{"compound": "zinc-blende GaP", "space_group": "F-43m", "system": "S on P's site next to a vacancy of Ga, charge -1, spin 1/2, about Cs symmetry, nucleus: Ga with 4 P at 2.34 to 2.38 Å, 2.34 Å from the atom with the most spin, mean of 2 alike", "method": "DD-PBE0 on HSE06 geometries", "Voronoi atomic spin population ρ [electrons]": 0.006}
{"compound": "4H-silicon carbide", "system": "hydrogen interstitial complexed with substitutional vanadium on the silicon site, 4H polytype, charge -2, spin 1, on the quasi-cubic site of Si, about Cs symmetry, nucleus: Si with 4 C at 1.83 to 1.93 Å and 1 H at 1.87 Å, 2.94 Å from the atom with the most spin, mean of 2 alike", "method": "HSE", "Voronoi atomic spin population ρ [electrons]": 0.010, "atomic s spin population ρs (PAW sphere) [electrons]": 0.004, "p contribution to the site's PAW-sphere spin magnetisation [electrons]": 0.003, "integrated d spin density inside the atomic PAW sphere [electrons]": 0.001}
{"compound": "ordered Hf0.5Zr0.5O2", "space_group": "Pc, no. 7", "system": "substitutional lanthanum on the zirconium site complexed with substitutional aluminum on the zirconium site, polar orthorhombic phase, Hf and Zr in alternate (001) planes, charge -1, spin 1/2, about C1 symmetry, nucleus: Hf with 7 O at 2.05 to 2.30 Å, 2.14 Å from the atom with the most spin", "method": "HSE", "remark": "this charge is never the stable one", "Voronoi atomic spin population ρ [electrons]": 0.005, "p contribution to the site's PAW-sphere spin magnetisation [electrons]": 0.001, "integrated d spin density inside the atomic PAW sphere [electrons]": 0.002}
{"compound": "monoclinic hafnium dioxide", "system": "substitutional zirconium on the hafnium site complexed with substitutional silicon on the hafnium site, charge -1, spin 1/2, about C1 symmetry, nucleus: Hf with 7 O at 2.03 to 2.24 Å, 3.46 Å from the atom with the most spin", "method": "HSE", "Voronoi atomic spin population ρ [electrons]": 0.009, "p contribution to the site's PAW-sphere spin magnetisation [electrons]": 0.001, "integrated d spin density inside the atomic PAW sphere [electrons]": 0.009}